First-principles data

Task: estimate the r2SCAN+U result for AgCuFe$_2$O$_4$ (P$\bar{6}$m2).
Answer: u$_{rms}$,∥c(O, 298 K) 0.070 Å and u$_{rms}$,⊥c(O, 298 K) 0.079 Å

Q: What does r2SCAN and r2SCAN+rVV10 give for CaMg$_2$BiP (P3m1)?
A: The n$_o$ is 2.968 and the index of refraction for c-polarized light is 3.010.